Simulation summary

Pd₃TiV₅ in Fmm2, No. 42 / HSE06 (remark: doubtful: it includes the strain energy of another functional's geometry) / energy of mixing from Ti2Pd and V2Pd in the I4/mmm structure 9.280 meV/atom